* RuH(PF3)2* dissociation to Ru(PF3)2* + H* on the RuAl(110) surface exposing both Al and Ru: rev-vdW-DF2 (remark: the saddle has no imaginary mode on a rigid slab) dTS(Ru-H), breaking bond 1.84 Å, Q_ads^TS (Bader, net) -1.01 e, change in forward activation energy on including zero-point energy -0.05 eV